YTa3O9 in P21/m, neutral O vacancy, O-rich; r2SCAN meta-GGA; defect formation enthalpy ΔH_f 6.5 eV